Calculations on monoclinic HfO$_{6}$Rb$_{2}$Sb$_{2}$ in C2/m, monoclinic with r2SCAN+rVV10 yield a size of the Hf NMR quadrupolar coupling C$_{Q}$ of 438 MHz, a maximum hafnium nuclear quadrupole resonance (NQR) frequency of 93.8 MHz, a V$_{zz}$(Sb) of -33.5 ×10²¹ V/m², a quadrupole asymmetry parameter for antimony of 0.00, a size of the Sb NMR quadrupolar coupling C$_{Q}$ of 440 MHz and a maximum antimony nuclear quadrupole resonance (NQR) frequency of 132 MHz.